Calculated properties

compound & symmetry & system & method & remark & computed band gap [eV] \\
\hline
K$_{2}$Mg$_{2}$PBi & P4mm, no. 99 & - & r2SCAN & - & 1.21 \\
Cu$_{2}$CdGeSe$_{3}$Te & Cm, no. 8 & uniaxial [010] strain of +1% & TPSS & doubtful: the gap is so narrow that the bands may be crossed or inverted & 0.02 \\
ZrTaAg & P4/nmm & - & HISS+SOC & - & 0.00 \\
NbPt$_{2}$ & Immm, no. 71 & +3% shear, axes [100] and [001] & PBEsol & - & 0.00 \\
ZrTaSe4 & C2/m & - & r2SCAN & - & 0.00 \\
ordered BaSe$_{0.5}$Te$_{0.5}$ & R-3m, no. 166 & - & HSE06 & - & 2.43 \\
ScNaS$_{2}$ & R-3m, no. 166 & at the lattice parameters of ScCuS$_{2}$ & r2SCAN+D3(BJ) & - & 2.62 \\
Ca$_{4}$Au$_{4}$BiSb$_{3}$ & P-43m, no. 215 & - & HSE06 & - & 0.00 \\
Ba$_{2}$MgH$_{6}$ & P-3m1, no. 164 & - & DD-PBE0 & - & 4.42 \\
CaPdH$_{2}$ & R-3m, no. 166 & - & HSE06 & - & 1.10 \\
Ru$_{5}$Pt$_{3}$ & Amm2, no. 38 & - & BEEF-vdW & - & 0.00 \\
KHg$_{2}$InSe$_{4}$ & I222, no. 23 & +4.5% shear, axes [100] and [010] & LDA & - & 1.16 \\